formula; symmetry; functional; MLFF-relaxed volume [Å^3/atom]; ΔE_f (MLIP-only relaxation) [eV/atom]; ΔE_hull from MLFF-only structural relaxation [meV per atom]
orthorhombic Ba3Ge4Li4; Immm, no. 71; a learned potential, which relaxed it where DFT didn't; 25.41; -0.443; 88
orthorhombic CuNbS2; Pnma, no. 62; a learned potential, which relaxed it where DFT didn't; 16.28; -0.949; 42